1. (010) Ge3SSeTe surface [Cm, no. 8], 4.0 Å film: DFT-LDA (remark: doubtful: it includes the strain energy of another functional's geometry) surface energy γ 0.4 J/m2
2. GaBaBO$_{3}$H$_{2}$ [#176], Ge$_\text{B}$, dopant: Ge, 16.7%: PBE0@PBE computed width of the largest electronic gap close to E$_{F}$ 2.884 eV, computed HOMO-LUMO energy gap ΔE$_{HL}$ 1.978 eV, net magnetic moment of the simulation cell (spin only) 1 Bohr magnetons, maximum local spin moment 0.129 Bohr magnetons
3. anti-ThCr2Si2-type BiLa$_{2}$O$_{2}$: DFT (PBEsol) heat of formation -2.8 eV per atom
4. ScGe$_{2}$SbTe$_{5}$ [#156], neutral v$_\text{Ge}$ (site 1 of 2), 36-atom supercell, elemental reference states: DFT-LDA (remark: doubtful: it includes the strain energy of another functional's geometry) defect formation energy 0.7 eV
5. Co$_{3}$PdSi$_{8}$ [#65], neutral v$_\text{Si}$ (next to 4 Co and 6 Si), 24-atom supercell, elemental reference states: DFT (PBE) (remark: doubtful: it includes the strain energy of another functional's geometry) defect formation energy 2.2 eV
6. SnGa$_{2}$Cd$_{3}$O$_{8}$ [#8]: DFT (PBE) (remark: doubtful) reciprocal of the direction-averaged inverse hole effective mass 1.526 m_0
7. TiWO$_{4}$ [#65]: PET-OMAD-S (machine-learned potential) average volume per atom 11 A^3/atom
8. ScLi$_{5}$N$_{2}$Te [#123], neutral Li$_\text{i}$, 36-atom supercell, elemental reference states: DFT-LDA defect formation energy -0.2 eV
9. Nb$_{3}$TaLi$_{4}$O$_{12}$ [#146]: DFT (PBEsol) average volume per atom 11 A^3/atom
10. TiHfS$_{2}$Se$_{2}$ [#6], 2D sheet, 2-layer stack: PBE+D3(BJ) vacuum work function 5.3 eV
11. SnSi$_{4}$C$_{5}$ [#8], neutral v$_\text{C}$ (site 4 of 5), simulation box of 30 atoms: HSE06+D3(BJ) (remark: doubtful: the moment doesn't fit the electron count, so bands are partly filled on this k-mesh) computed width of the largest electronic gap close to E$_{F}$ 1.152 eV, computed HOMO-LUMO energy gap ΔE$_{HL}$ 0.000 eV, net magnetic moment of the simulation cell (spin only) 0.999 Bohr magnetons, maximum local spin moment 0.211 Bohr magnetons
12. gallium(III) antimonide: rSCAN (remark: doubtful: it includes the strain energy of another functional's geometry) heat of formation -0.2 eV per atom [measured: formation enthalpy -44 kJ/mol (zincblende, 298 K)]
13. SnSiO4 [Cmmm], (010) surface, 9.8 Å film: DFT (r2SCAN) IP 7.3 eV
14. SnSb$_{2}$Te$_{4}$, P$_\text{Te}$ (6-fold site) in a sheet, dopant: P, 25%: DFT (PBEsol) computed width of the largest electronic gap close to E$_{F}$ 0.359 eV, computed HOMO-LUMO energy gap ΔE$_{HL}$ 0.000 eV
15. ferroelectric LiTaO3 [R3c], (11-20) surface, 10.3 Å film: HSE06@PBE IP 8.0 eV
16. 4H-barium ruthenium trioxide: optB88-vdW D(E) averaged from about 0.4 eV below to about 0.4 eV above E$_{F}$ 0.595 states/eV per atom
17. (11-20)-oriented MnCuSe$_{2}$ surface [#166], 7.4 Å slab: DFT (PBE) surface energy γ 0.5 J/m2
18. VNb$_{4}$Ta$_{3}$C$_{2}$N$_{6}$ [#8]: MACE-MPA-0 (machine-learned potential) bulk modulus B$_{0}$ 332 GPa
19. BiSbSe2Te [R3m]: PBE+D3(BJ) average volume per atom 29 A^3/atom
20. (110)-oriented AuScGe surface [#216], 6.7 Å slab: DFT (PBE) surface energy γ 1.4 J/m2
21. Na2SO4 [Cmcm]: DFT (PBE) computed band gap 5.2 eV
22. B20 RhGe [P213], As substituting for Ge, 1 in 16: DFT (PBEsol) D(E) averaged from about 0.4 eV below to about 0.4 eV above E$_{F}$ 0.339 states/eV per atom
23. (001)-oriented NiCoB$_{2}$ surface [#11], 10.7 Å slab: DFT (PBEsol) surface energy γ 2.6 J/m2
24. Pd2GeSi [Pmn21]: DFT (PBE) heat of formation -0.5 eV per atom